Computed values

Within r²SCAN+D3(BJ)-ATM, Y3RhZn2 (P4/mmm) is found to have an enthalpy of formation of -0.57 eV per atom.
Within SevenNet-0 (machine-learned potential), NiCuZnAl (Cmm2) is found to have a volume of 12.7 Å3/atom.